{"formula": "SrFeO2", "sg": "P4/mmm", "case": "spins alternating (110) planes", "xc": "LDA", "magnetic moment per atom [μB/atom]": 0.00}
{"formula": "WMoS4", "sg": "P-6m2", "case": "-1% biaxial strain in the (0001) plane", "xc": "LDA", "cell volume per atom [Å3/atom]": 16.6}
{"formula": "Al1 Nb2 O8 Sc1", "sg": "Cm", "case": "cell parameters taken from LuAlNb₂O₈", "xc": "HSE06", "calculated band gap [eV]": 4.89}
{"formula": "As1 Bi1 In1 Sb1", "sg": "R3m", "xc": "PBEsol", "remark": "doubtful", "average vF [10⁵ m/s]": 9.561}
{"formula": "SnSiGe2", "sg": "P-4m2", "xc": "LDA", "ΔHf [eV/atom]": 0.06}
{"formula": "ordered Ta₀.₇₅Nb₀.₂₅C", "sg": "P2/m", "xc": "PBE", "cell volume per atom [Å3/atom]": 11.2}
{"formula": "Li1 Mo3 S6", "sg": "P3̄m1", "xc": "GFN1-xTB (tight binding)", "remark": "without LO-TO splitting", "top zone-centre optical mode [cm⁻¹]": 386}
{"formula": "ZrTiPd2Si4", "sg": "Pm", "case": "+1% biaxial strain in the (100) plane", "xc": "PBEsol", "near-Fermi-level density of states (DOS, window half-width ≈ 0.2 eV) [states/eV per atom]": 0.303, "strain energy Es [meV atom⁻¹]": 1.396, "average in-plane normal stress (+ tensile, − compressive) [GPa]": 1.586}